Simulation summary

With TM, we obtain for monoclinic W$_{9}$Mo$_{2}$Si$_{16}$ (C2) (intermediate defect pair) (remark: doubtful: it includes the strain energy of another functional's geometry) an interaction energy of the pair (negative for attraction) of -1.329 eV.

With DFT (PBEsol), we obtain for orthorhombic Mn$_{5}$B$_{2}$Ge (Fmmm) a lattice constant a of 7.844 Å, a lattice constant b of 7.844 Å and a lattice constant c of 10.32 Å.

With SCAN+rVV10, we obtain for a neutral Zr vacancy in Mg3Hf3Zr (P63/m) (28-atom cell) a density of states within about 0.4 eV of the Fermi level of 0.863 states/eV per atom.

With DFT (PBEsol), we obtain for orthorhombic La$_{4}$Pt$_{2}$Pd$_{2}$As$_{3}$P (Imm2) an energy of mixing from La2PtPdP2 and La2PtPdAs2 in the P-6m2 structure of 6.268 meV/atom.

With PBEsol+DMFT, we obtain for PbCu2O3 (Cmmm) a largest lasting moment of a d shell in the paramagnet of 0.788 μB and a largest instantaneous moment of a d shell of 0.921 μB.

With DFT (PBEsol), we obtain for the (010) surface plane of monoclinic LaSb$_{2}$ (P2$_{1}$/c) (d$_{slab}$ = 10.9 Å) a computed band gap of 0.00 eV. In the lab, bulk LaSb2 (Cmce) shows a band gap of 0 eV (a metal, no gap).

With HISS, we obtain for the (11$\bar{2}$0) surface plane of rhombohedral SnGe$_{4}$SSe$_{4}$ (R3m) (d$_{slab}$ = 5.9 Å) an electron affinity of 4.11 eV.

With DFT (PBEsol), we obtain for a (10$\bar{1}$0)-cut slab of Sc$_{2}$Co$_{3}$Al (~9 Å thick, indexed on the ordered crystal's axes, outermost Co replaced by Ni) a work function of 3.56 eV.

Calculations on the Ti$_{\mathrm{Zr}}$ defect in tetragonal HfZr$_{2}$NbN$_{4}$ (P4/mmm) (site fraction 1/8) with DFT (PBEsol) yield a substitution energy of 0.19 eV.

With HSE06 hybrid DFT, we obtain for the (110) surface of V2WRh (P4/mmm) (4.3 Å film) a work function of 4.42 eV.

With r2SCAN+D3(BJ), we obtain for rhombohedral TeSe$_{2}$ (R$\bar{3}$m) a volume of 27.6 Å³/atom.

With HSE06 hybrid DFT, we obtain for the Mn$_{\mathrm{Re}}$ defect (7-fold site) in monoclinic ReI$_{3}$ (P2$_{1}$/m) (site fraction 1/6) a net spin moment of the cell of 0.000 μB and a largest spin moment on one atom of 3.576 μB.